Q: What does rev-vdW-DF2 give for the reaction CH3OH* → CH3* + OH* on Mo(321) precovered with 1.2 C6H6 per nm² (1.67 nm² cell)?
A: The C-O distance in the transition state (breaking bond) is 1.99 Å, the magnitude of the transition state's imaginary frequency (rigid slab) is 501 cm-1, the net Bader charge on the adsorbate in the transition state is -0.36 e and the zero-point correction to the forward barrier is -0.13 eV.